Task: estimate the r²SCAN result for Cs2Ga2O(BO3)2 (P-31c).
Answer: formation energy per atom -2.29 eV per atom

Q: What does r²SCAN+rVV10 give for ScSbSe$_3$ (P2$_1$/c)?
A: The magnetic moment per atom is 0.00 μB/atom.

Q: What does optB86b-vdW give for Rh$_2$Ru$_4$Ta$_4$TiCsSb$_6$ (P$\bar{3}$m1)?
A: The specific surface energy of the easiest face in its most favourable termination is 0.46 J/m^2.

Task: estimate the r²SCAN result for Tl$_2$Ca$_2$Te$_3$ (thallium calcium telluride) (R$\bar{3}$m).
Answer: ρ$_{calc}$ 5.98 g/cm³, energy relative to competing phases 19 meV per atom and energy of cohesion 3.40 eV per atom

Task: estimate the r²SCAN result for a (10$\bar{1}$)-oriented surface of Sc$_2$Hf$_3$MoN$_6$ (scandium hafnium molybdenum nitride) (C2/m).
Answer: VBM depth below vacuum 2.24 eV

Q: What does r²SCAN give for Ti$_2$MnFe intermetallic (Fm$\bar{3}$m) (NSP calculation)?
A: The formation energy per atom is -0.14 eV per atom.

Task: estimate the r²SCAN+U+rVV10 result for RbCu$_3$O$_4$ (rubidium copper oxide) (P4/mmm).
Answer: volume per atom 15.4 Å³/atom

Task: estimate the r²SCAN result for Zr3Ni6Al2 (R-3m).
Answer: volume per atom 14.4 Å³/atom

Q: What does r²SCAN+rVV10 give for Ba$_2$MgSe$_3$ (barium magnesium selenide) (Pnma)?
A: The bulk elastic modulus is 41 GPa.

Q: What does r²SCAN give for CsCu$_6$O$_8$ (cesium copper oxide) (Cmmm) (remark: with most of the surface rearranged)?
A: The crystal elongation from the Wulff construction is 1.6, the Wulff shape flatness is 2, the area fraction of the dominant facet family in the Wulff shape is 52 %, the area-averaged γ of the equilibrium crystal shape (ECS) is 0.40 J/m^2, the E$_{form}$ (5 nm NP) is -0.749 eV per atom and the sphericity of the equilibrium crystal shape is 0.76.

Q: What does r²SCAN give for Nb$_{24}$As$_{17}$S$_{10}$(001) surface (Cm)?
A: The surface formation energy is 1.16 J/m^2.

Experiment gives SnS2 (P-3m1) an electronic permittivity of 5.7 (along c, infrared reflectivity).
Q: What does r²SCAN give for 1T-SnS$_2$?
A: The ion-clamped dielectric constant (r²SCAN) is 6.72.

Q: What does RPBE give for a (210)-oriented surface of TiNiGe (titanium nickel germanide) (Pnma) (slab: large)?
A: The DFT-RPBE adsorption energy E$_{ads}$ of H is -0.72 eV.

Task: estimate the r²SCAN result for Co2FeSi (Fm-3m) (elements: metals).
Answer: minimum swap energy ΔE$_{swap}$ over pairs of unlike atoms 0.66 eV

Task: estimate the r²SCAN+U result for Sr$_3$MnFeO$_6$ (strontium manganese iron oxide) (Cmcm).
Answer: calculated energy gap 1.41 eV

Task: estimate the r²SCAN result for SnV$_{16}$S$_{24}$ (tin vanadium sulfide) (P$\bar{1}$).
Answer: maximum local magnetic moment 1.79 μB and net magnetization 0.00 T

Q: What does r²SCAN give for TaNbSn intermetallic (P4/nmm)?
A: The magnetic moment per atom is 0.00 μB/atom.

Q: What does r²SCAN give for FeNi$_2$Ir$_2$ intermetallic (R$\bar{3}$m)?
A: The rigidity modulus is 103 GPa and the Young's modulus of elasticity is 274 GPa.

Task: estimate the GGA-PBEsol result for a (010)-oriented surface of RuSi (ruthenium silicide) (Pnma).
Answer: surface formation energy 2.41 J/m^2

Q: What does HSE06 give for NaCuMgSnS4 (Pc)?
A: The volume per atom is 23.4 Å³/atom.

Task: estimate the r²SCAN result for Hf$_3$As$_3$Te (I$\bar{4}$3m).
Answer: ρ$_{calc}$ 9.29 g/cm³, energy relative to competing phases 11 meV per atom, energy of cohesion 5.32 eV per atom and density of states at the Fermi energy 0.34 per eV per atom

Q: What does r²SCAN+rVV10 give for ZnCrO$_4$ (zinc chromium oxide) (Cmcm)?
A: The formation energy per atom is -1.81 eV per atom.

Q: What does HSE06 give for LiLaAlPN4 (I-4)?
A: The magnetic moment per atom is 0.00 μB/atom.

Q: What does r²SCAN+U give for La$_7$Ni$_8$ScO$_{32}$ (P1)?
A: The volume per atom is 12.6 Å³/atom.